According to r2SCAN+rVV10, TlDyTe₄ (P4/nbm) (remark: 4f levels left out) has a calculated band gap of 0.21 eV.

At the DFT-HSE06 level, Ge₃₂OSe₃₁ (Pm3̄m) shows a calculated band gap of 0.00 eV.

According to DFT-HSE06, Cs₈K₈Pb₁₅IrCl₄₈ (P1) has a calculated band gap of 2.24 eV.

At the GW (G₀W₀@r2SCAN) level, Sr₂AuBi (Fm3̄m) (start: r²SCAN) shows a calculated band gap of 0.84 eV.

According to DFT-HSE06, barium thiocyanate (Ba(SCN)₂) (C2/c) has a calculated band gap of 5.12 eV.

At the DD-r2SCANH with spin-orbit coupling level, ordered ZnSe₀.₂S₀.₈ (R3m) shows a calculated band gap of 3.19 eV.

At the DFT-HSE06 level, GaOF (P4₁2₁2) shows a calculated band gap of 5.07 eV.

At the DFT-HSE06 level, half-Heusler ScAuSn (F-43m) shows a calculated band gap of 0.31 eV.

At the DFT-HSE06 level, ordered Mg₀.₅Cd₀.₅Se (P4̄m2) shows a calculated band gap of 2.44 eV.

At the DFT-HSE06 level, InGa₂N₃ (Cmc2₁) shows a calculated band gap of 2.20 eV.

According to DFT-HSE06, CdInAsS (Pca2₁) has a calculated band gap of 1.25 eV.

According to r2SCANh, YBi17Sc6O36 (P1) has a calculated band gap of 3.51 eV.

At the DFT-HSE06 level, Be₁₅Sn₁₆CP₃₂ (P4̄) shows a calculated band gap of 0.00 eV.

At the r2SCAN+U level, In₂V₂O₇ (Pnma) shows a calculated band gap of 0.70 eV.

At the DFT-HSE06 level, Ge₂ON₂ (Cmc2₁) shows a calculated band gap of 4.45 eV.

According to HSEsol, TiSi₂O₆ (C2/c) has a calculated band gap of 5.35 eV.